First-principles data

t-phase HfO₂ (space group P42/nmc) with 12.5 cation% Ce, -2% biaxial strain relative to the polar phase's (111) plane, lowest-energy orientation for this phase, one Hf₂₈Ce₄O₆₄ SQS cell / HSE06 on r²SCAN+rVV10 geometries (remark: not checked against measurements; the tetragonal cell is distorted, and is tetragonal only on average) / highest filled level relative to the polar Pca21 film's (aligned at the anions) -0.10 eV / lowest empty level relative to the polar Pca21 film's (aligned at the anions) -0.13 eV